Simulation summary

Task: estimate the HSE06 hybrid DFT result for Mg substituting for Na (4-fold site) in Na10SrSn12 (I-43m) (1 in 20) (remark: doubtful: it includes the strain energy of another functional's geometry).
Answer: substitution energy 0.71 eV

Q: What does r2SCAN meta-GGA give for Ga at the Si position ($\mathrm{Ga_{Si}}$) (site 4 of 4) in PtSi$_4$P$_4$ (P1) (1 in 16)?
A: The substitution energy is -0.36 eV.